At the MACE-MPA-0 (machine-learned potential) level, ordered Sn0.5Si0.5O2 (space group #20) shows a shear modulus (Hill average) of 19.84 GPa, a Young's modulus (Hill average) of 44.29 GPa, a Poisson's ratio (Hill average) of 0.116, a longitudinal speed of sound in a polycrystal of 3.747 km/s, a transverse speed of sound in a polycrystal of 2.469 km/s and an elastic Debye temperature of 307.5 K.

According to PET-OMat-S (machine-learned potential), Cu3Ni (space group #221) has a shear modulus (Hill average) of 58.63 GPa, a Young's modulus (Hill average) of 156.4 GPa, an energy of mixing from Ni and Cu in the Fm-3m structure of 9.014 meV/atom, a Poisson's ratio (Hill average) of 0.334, a longitudinal speed of sound in a polycrystal of 5.111 km/s and a transverse speed of sound in a polycrystal of 2.550 km/s.